{"compound": "BeCd3Se4", "space_group": "P-43m", "method": "M08-HX", "calculated bandgap energy [eV]": 4.32}